We ran LDA on a (11-20)-oriented surface of C3Hf2NZr2 in R-3m, No. 166 (4.9 Å slab) and found that its electron work function is 3.3 eV. When a two-dimensional structure of BiGeSbSe4 in R3m, No. 160 (number of layers: 2) is calculated with r2SCAN+rVV10 (remark: doubtful), the electron work function is 4.4 eV.